Computed values

Q: What does PET-OMat-S (machine-learned potential) give for the (10-11) facet of Fe2CoNi2 intermetallic [R-3m] (4.3 Å thick film)?
A: The surface energy σ is 2.37 J m-2.